First-principles data

1. hydroxylated monoclinic HfO2(-111) surface (2.3 terminal OH/nm², 2.3 bridging OH/nm²), surface Hf atom (bonded to 7 O; 1.6 Å below the adsorbate-free surface's top heavy atom) beside reacted HF (split into F (on Hf) and H (on O)), coverage 0.76 per nm²: r2SCAN ΔSCF on r2SCAN+rVV10 geometries (remark: its lab check passed, but had no case like this; its calibration, in a metal, may not carry over; other products may be lower; less sure for a transition metal in a compound) binding energy Eb of the hafnium 4f7/2 level with respect to the vacuum level of the surface without adsorbates (calibrated to one measured line) 21.63 eV